Computed values

Task: estimate the HSE result for iron at the nickel position in Ni2Sc2O7 (space group No. 227) (remark: further charges may be stable).
Answer: charge-state transition level (+/0) referenced to the VBM 0.88 eV and charge-state transition level (+/0) under the CBM 1.13 eV